DFT results

Compound & Symmetry & Method & Result \\
\hline
tetragonal LiCuZnTe2 & P-4m2 & HSE06 & computed lowest direct bandgap 1.68 eV; computed band gap with SOC 1.44 eV; calculated density 5.46 g/cm³; decomposition energy ΔE_d (compound minus competing phases) 78 meV per atom \\
orthorhombic Na2CaGeO4 & Pmn2_1 & HSE06 & computed lowest direct bandgap 4.99 eV \\